First-principles data

* InGaZnO$_4$ (amorphous, bare surface), surface In atom (bonded to 4 O; 1.1 Å below the surface's top heavy atom): r2SCAN on r2SCAN+rVV10 geometries (remark: one small patch, and a learned potential made the glass) Bader charge of In (ground state) 1.81 e, Bader charge of In (with the core hole, counting its charge) 2.25 e
* F_O in amorphous In-Ga-Zn-O (In:Ga:Zn = 2:1:3), O site, pre-defect bonds 1.98/2.02 Å to Zn and 2.07/2.23 Å to In, E$_F$ = E$_C$, vs. ½F$_2$ and ½O$_2$: DD-PBE0 (remark: a learned potential made the glass; not checked against measurements; one site in one model) formation energy (charge +1) -0.43 eV
* gaseous Ti(NMe2)(OH)3, name: (dimethylamido)trihydroxotitanium: binary-encounter-Bethe (BEB) theory on Hartree-Fock orbitals with an ωB97M-V threshold (remark: not checked against measurements; Hartree-Fock's electronic state may differ from DFT's) electron-impact ionization rate coefficient (Maxwellian electrons, kT = 2 eV) 3.6e-16 m³/s, electron-impact ionization rate coefficient (Maxwellian electrons, kT = 3 eV) 2.6e-15 m³/s, electron-impact ionization rate coefficient (Maxwellian electrons, kT = 5 eV) 1.7e-14 m³/s, electron-impact ionization rate coefficient (Maxwellian electrons, kT = 10 eV) 9.6e-14 m³/s
* reaction TiF* + H* → Ti* + HF* on Si-terminated C54-TiSi2(111): harmonic transition-state theory on r2SCAN+rVV10//rev-vdW-DF2 (remark: the same calculation in rev-vdW-DF2 missed its lab check on barriers; the saddle is only one stage's, and another may be higher; DFT didn't follow the whole path; the saddle is mainly another motion than the bond's breaking) log10 of the forward rate constant in s⁻¹ (200 °C, per site at unit coverages) -10.0, log10 of the forward rate constant in s⁻¹ (300 °C, per site at unit coverages) -5.6, log10 of the forward rate constant in s⁻¹ (400 °C, per site at unit coverages) -2.5, log10 of the backward rate constant in s⁻¹ (300 °C, per site at unit coverages) 13.1
* ZrO$_2$ (polar orthorhombic, No. 29) doped with La and Nb on 3.12% and 3.12% of the cation sites respectively, zero stress, single Zr$_{30}$LaNbO$_{64}$ SQS, single domain, axis 1 ∥ long axis, axis 3 ∥ P (fluorite reference): DFT (LDA) (remark: not checked against measurements) piezoelectric constant e33 -1.94 C/m², piezoelectric constant e31 -1.41 C/m², piezoelectric constant e32 -1.73 C/m², piezoelectric constant e15 -0.19 C/m², piezoelectric constant e24 0.82 C/m²
* monoclinic hafnium oxide (P2$_1$/c), lanthanum dopant on a hafnium site adjacent to an oxygen-site vacancy (La$_\text{Hf}$–V$_\text{O}$), O site with Hf coordination number 3 and average bond distance 2.08 Å, supercell moment 0 μB for charge +1, 1 μB for charge 0: DFT (r2SCAN) (remark: the host also self-traps holes; such barriers missed their lab check, and real ones can be far lower) classical capture barrier from the configuration-coordinate curves (hole capture at charge 0) 1.13 eV, Marcus capture barrier (hole capture at charge 0) 0.85 eV
* 2H-WS$_2$:Nb (P63/mmc, 12.5% W-site substitution, [Nb] = 2.3×10²¹ cm⁻³), bulk layered material, ordered neutral dopants, lattice constants fixed at pristine r2SCAN+rVV10 values, SOC neglected: HSE06 on r2SCAN+rVV10 geometries (remark: this method missed its lab check) calculated change in the band gap on doping (between the host-like band edges) -0.209 eV
* c-indium oxide, diffusion of the Sn$_\text{In}$-V$_\text{In}$ complex, path: the lowest for long-range travel, charge -2: hybrid DFT (HSE06) (remark: a rival form or path lies close; not checked against measurements) lowest principal value of the saddle's elastic dipole less the ground state's orientation average (positive if it expands the crystal) -5.0 eV, middle principal value of the saddle's elastic dipole less the ground state's orientation average (positive if it expands the crystal) 3.7 eV, highest principal value of the saddle's elastic dipole less the ground state's orientation average (positive if it expands the crystal) 7.8 eV